Formula, Space group, System, Theory, Remark, Result
monoclinic HfO2, P21/c, "Ir on Hf's site, net spin 0 μB at charge -1 and 1 μB at charge -2", HISS, a lower electronic state was found; one charge is never the lowest (negative U); such values missed their lab check, Franck–Condon relaxation energy in charge state -1 after a vertical transition from charge state -2 3.31 eV
amorphous InGaZnO4 with 6.9×10¹⁴ OH/cm², -, "reaction O-H* + O-Hf(NMe2)3* → (O)2Hf(NMe2)2* + HNMe2 (later ligand exchange; following O-H* + Hf(NMe2)4 → O-Hf(NMe2)3* + HNMe2; the grafted Hf is bonded to one O and one OH of the surface), periodic surface cell, 1.16 nm²", rev-vdW-DF2//r2SCAN+rVV10, r2SCAN+rVV10 missed its lab check on barriers; a lower path may exist; may be largely strain; one patch of a glass that a learned potential made; other bonds change too, reverse activation barrier measured from the adsorbed final state 0.75 eV; overall energy barrier including desorption (largest rise from any state to a later one) 0.82 eV
clean Ru(0001) surface, -, "reaction Ru(dmbd)(CO)3 → Ru(dmbd)(CO)2* + CO* (Ru(dmbd)(CO)3 = tricarbonyl(2,3-dimethylbutadiene)ruthenium) at a full inhibitor layer of ethanol (bound by EtOH → C2H5O* + ½ H2; 5.7 per nm²), less one molecule per cell,, 1.57 nm² supercell, gas pressure 10 Pa", transition-state theory on rev-vdW-DF2//r2SCAN+rVV10, "not checked against measurements; from a constrained structure, not a true saddle; the inhibitors move aside, over an unknown barrier; the rate leaves out the wait in a deeper state, so may be far too fast; the top may be a constrained point on the way into the layer; with estimated vibrations", "common logarithm of the forward reaction rate coefficient (per second, from the adsorbed state) at 250 °C -4.7"
monoclinic (P21/c) HfO2 with Al on 6.25% and Sc on 6.25% of cation sites and compensating vacancies on 3.12% of O sites, -, "zero stress, one Hf28Al2Sc2O62 special quasirandom structure (SQS)", DFT (LDA), not checked against measurements, "smallest of the three pseudocubic lattice parameters 5.057 Å; pseudocubic lattice parameter bpc, with apc ≤ bpc ≤ cpc 5.100 Å; pseudocubic long-axis length 5.194 Å"
H-passivated Si(001)-(2×1), -, "neutral As atom on Si's site, periodic surface cell, 2.36 nm²", RPBE//r2SCAN+rVV10, r2SCAN+rVV10 missed its lab check, "segregation energy from the ninth to the sixth atomic layer, negative if favourable 0.01 eV; segregation energy from the ninth atomic layer to the top atomic layer, with that site's H gone to the gas as ½ H2 (negative if favourable) -1.00 eV"
interstitial oxygen in amorphous indium gallium zinc oxide (In:Ga:Zn = 2:3:1), -, "charge -2, as an oxide ion, with O bonded to Ga at 1.84 Å, Ga at 2.00 Å, In at 2.06 Å, Zn at 2.14 Å", DFT-r2SCAN, a learned potential made the glass, highest harmonic frequency from a partial Hessian of the defect atoms only 665 cm⁻¹; Bader charge on that O atom -1.31 e
alpha-quartz SiO2, -, "(N(O) + Mg(Si)) complex, charge +2, spin 1/2, about C1 symmetry, nucleus: Mg with 4 O at 1.82 to 2.14 Å, part of the defect, 2.88 Å from the atom with the most spin", PBEsol on HSE06 geometries, the isotropic part lacks core polarization, ²⁵Mg isotropic hyperfine coupling constant -3.50 MHz; magnesium-25 anisotropic HFCC b defined by A∥ = a_iso + 2b -0.34 MHz
gas-phase dissociative ionization e⁻ + InMe3(CO) → InMe2(CO) + CH3⁺ + 2 e⁻, -, -, r2SCAN-D4//ωB97X-D3(BJ), not checked against measurements, 0 K thermochemical threshold energy 12.60 eV
wurtzite ZnO with Li on 4.17% of the cation sites and Al on 4.17% of the cation sites, -, "stress-free, one quasi-random Zn44Li2Al2O48 cell, single domain", DFT-r2SCAN, the same calculation in r2SCAN+rVV10 missed its lab check, "33 component of the piezoelectric strain tensor d 11.4 pm/V; 31 component of the piezoelectric strain tensor d -5.6 pm/V; 15 component of the piezoelectric strain tensor d -12.4 pm/V; piezoelectric strain coefficient d33,f of a laterally clamped film, along c 5.84 pm/V"
beta-Si3N4, -, "(O(N) + C(Si)) complex, charge 0, spin 1/2, on the N site with 3 Si at a mean 1.73 Å, about Cs symmetry, nucleus: Si with 4 N at 1.73 to 1.74 Å, 4.68 Å from the atom with the most spin, mean of 2 alike", r2SCAN on HSE06 geometries, -, spin density integrated over the atom's Voronoi cell 0.002 electrons
amorphous Ga2O3, -, "O atom (neighbours Ga at 1.79 Å (which has 3 O), Ga at 1.90 Å (5 O), Ga at 2.21 Å (5 O); 2.64 Å from the defect) at an O vacancy holding one H (charge 0; as H on metal; the missing O was bonded to 3 Ga; nearest metals Ga at 1.1 Å, Ga at 1.8 Å, Ga at 3.0 Å, Ga at 3.5 Å and Ga at 3.7 Å)", DFT-r2SCAN, not checked against measurements; a learned potential made the glass; this form is never the stable one in HSE06, oxygen-17 isotropic hyperfine coupling (HFC) -36.6 MHz; smallest-magnitude principal component of the oxygen-17 hyperfine interaction -17.9 MHz; principal value of A(¹⁷O) with the second-largest magnitude -18.8 MHz; largest-magnitude ¹⁷O A-tensor principal component -73.0 MHz
an isolated pair of neutral Xe and Os atoms, -, "lowest electronic state found, relative to the separate atoms", scalar-relativistic ωB97M-V, "not checked against measurements; lacks spin-orbit coupling, which matters here", interaction energy at a separation of 2 Å 5.083 eV; interaction energy at a separation of 2.2 Å 2.224 eV; interaction energy at a separation of 2.4 Å 1.243 eV; interaction energy at a separation of 2.6 Å 0.731 eV; interaction energy at a separation of 2.8 Å 0.431 eV; interaction energy at a separation of 3 Å 0.257 eV